Computed values

tetragonal intermetallic In2PdNi (P4/mmm) (lattice fixed to that of Mg2PdNi) was studied in DFT (PBEsol), where its lowest ω_opt(Γ) (< 0 if imaginary) equals 94.78 cm-1.
MgBeGe2P4 (I-4) was studied in DFT (r2SCAN), where its formation energy equals -0.32 eV per atom.
trigonal Au2Ca2AsP (P3m1) (+5.4% [0001]/[11-20] shear strain) was studied in DFT (PBEsol) (remark: without LO-TO splitting), where its ω_max(Γ) equals 228 cm-1.
Within MACE-MPA-0 (machine-learned potential), rhombohedral AlGeTe2 (R-3m) is found to have a lowest ω_opt(Γ) (< 0 if imaginary) of 25.89 cm-1.
trigonal intermetallic TiTa2W3 (P-3m1) was studied in PET-OMat-S (machine-learned potential), where its formation energy equals -0.05 eV per atom.
Within r²SCAN+D3(BJ), MgZn4O5 (I4/mmm) is found to have a theoretical E_gap of 1.93 eV. Experiment gives Zn0.8Mg0.2O (alloy, wurtzite, P63mc) an optical gap of 3.75 eV (film, 300 K, nominal composition, Mg fraction 0.1725 by EDX, Tauc plot of absorption).
Within DFT (PBEsol), rhombohedral lanthanum tin selenide (La2SnSe) (R-3m) is found to have a theoretical E_gap of 0.00 eV.
Within mBEEF, LaYCu2O4 (P-3m1) is found to have an electron effective mass m* of 1.01 mₑ.